Crystal & Space group & System & Theory & Remark & Result & measured \\
\hline
Co$_2$Pt$_3$Si$_{10}$ (cobalt platinum silicide) & I4/mmm & - & SevenNet-l3i5 (machine-learned potential) & - & lowest zone-centre optic mode frequency (negative when imaginary) 41.58 cm^-1 & - \\
Ga2NP & P-6m2 & - & vdW-DF-cx & - & calculated bandgap 0.00 eV & - \\
MgZn$_5$O$_6$ (magnesium zinc oxide) & Cm & -1.6% biaxial strain in the (001) plane & LDA & - & electron effective mass 0.19 m₀ & - \\
TaFeGe (tantalum iron germanide) & P$\bar{6}$2m & spins alternating (0001) planes & GGA-PBEsol & - & cell length a 6.343 Å; unit-cell edge length c 3.615 Å; density 12.24 g/cm3; average nearest-neighbour interatomic distance 2.481 Å & - \\
Hf$_3$SiO$_8$ & I$\bar{4}$2m & - & GGA-PBEsol & - & E$_f$ -3.45 eV atom⁻¹ & - \\
Ag & Fm-3m & - & LDA (VWN) & - & density of states within about 0.2 eV of the Fermi energy 0.276 states/eV per atom; average Fermi velocity 13.87 10⁵ m/s & - \\
ordered Ga$_{0.25}$Sc$_{0.75}$N & Cmmm & - & PBE0 & - & calculated bandgap 2.32 eV & - \\
InAlAsSb & R3m & - & GGA-PBE & without LO-TO splitting & ω$_{max}$(Γ) 333 cm^-1 & - \\
CsMgBiH$_6$ (cesium magnesium bismuth hydride) & P3m1 & - & SevenNet-0 (machine-learned potential) & - & average volume per atom 18.8 Å3/atom & - \\
strontium selenate & F$\bar{4}$3m & - & GGA-PBEsol & - & E$_f$ -1.41 eV atom⁻¹ & SrSeO4 (P21/c): formation enthalpy = -1143 kJ/mol (298 K) \\
HfNb$_2$CN$_2$ & P3m1 & +2% biaxial strain in the (11-20) plane & r²SCAN & - & average volume per atom 11.5 Å3/atom & - \\
27R-carborundum & - & - & GGA-PBEsol & - & cell length a 3.080 Å; unit-cell edge length c 68.04 Å; density 3.216 g/cm3; average nearest-neighbour interatomic distance 1.886 Å; shortest C–neighbor distance in the first coordination shell 1.885 Å; longest center-to-vertex distance in the C coordination polyhedron 1.895 Å & a = 3.08, c = 68 Å (27R), density = 3.21 g/cm³ (27R) \\
ordered Al$_{0.5}$Ga$_{0.5}$N & P3m1 & - & GGA-PBEsol & - & E$_f$ -1.02 eV atom⁻¹ & - \\
Co2Cu2Al & Imm2 & -0.5% uniaxial strain along [100] & GGA-PBEsol & - & magnetization M 0.54 μ_B/atom & - \\
ordered Sn$_{0.2}$Si$_{0.8}$C & P3m1 & +1% uniaxial strain along [0001] & HSE06@PBE & - & calculated bandgap 1.75 eV & - \\
Ga$_2$PBr & R3m & - & LDA & - & bulk elastic modulus 30 GPa & - \\
NbWSi4 & Cmmm & - & GGA-PBE & doubtful: it includes the strain energy of another functional's geometry & E$_f$ -0.40 eV atom⁻¹ & - \\
rock-salt VC & Fm-3m & +1% biaxial strain in the (001) plane & LDA (VWN) & - & density of states within about 0.2 eV of the Fermi energy 0.580 states/eV per atom; average Fermi velocity 4.576 10⁵ m/s & - \\
Cs$_2$Cu$_2$Cl$_3$Br$_3$ & Cm & - & LDA & doubtful & average volume per atom 24.5 Å3/atom & - \\
FeCo$_2$Sn$_3$ intermetallic & Cmmm & +1% uniaxial strain along [100], other dimensions held & GGA-PBEsol & - & density of states within about 0.2 eV of the Fermi energy 1.062 states/eV per atom; spin polarization near the Fermi level -56.88 %; highest spin magnetic moment among all atomic sites 1.477 μ_B; energy difference ΔE with respect to the unstrained lattice 1.180 meV per atom; σ (uniaxial, tension positive) 2.301 GPa & - \\
TaWN$_2$ (tantalum tungsten nitride) & Pmm2 & +2% biaxial strain in the (010) plane & GGA-PBE & without LO-TO splitting & ω$_{max}$(Γ) 556 cm^-1 & - \\
AgCrSeTe & R3m & -1.5% biaxial strain in the (0001) plane & MS2 & - & highest spin magnetic moment among all atomic sites 2.717 μ_B & - \\
Ti & P6/mmm & +2% biaxial strain in the (10-10) plane & PET-OMAD-S (machine-learned potential) & without LO-TO splitting & ω$_{max}$(Γ) 198 cm^-1 & - \\
ideal β-cristobalite silicon dioxide & - & +3.6% uniaxial strain along [001], other dimensions held & GLLB-SC & doubtful & hole eff. mass (directional harmonic avg.) 1.353 m₀ & - \\